Calculated properties

DFT (r2SCAN) predicts that B on the C site in CrMoCN in P$\bar{6}$m2 (1 out of 8) has an electronic DOS in a window of about ±0.4 eV centered on the Fermi energy of 0.395 states/eV per atom.

LAK gives neutral interstitial Si in Ti$_2$IrPdSi$_4$ in Pm (supercell size: 32 atoms) an electronic DOS in a window of about ±0.4 eV centered on the Fermi energy of 0.473 states/eV per atom.